| compound | case | functional | remark | Gibbs free energy change for the reaction at 25 °C [kJ mol⁻¹] |
|---|---|---|---|---|
| conversion of HF and GeHF3 to GeF4 and H2 in an aqueous medium | undissociated molecules at 1 mol/L in pure water, no explicit solvent | ωB97M-V/C-PCM//B3LYP-D4 | checked against only a few measurements | 5.4 |